First-principles data

PET-MAD-S 1.6 (machine-learned potential) predicts that KZnBi in P4/nmm has a volume of 30.6 Å³ per atom.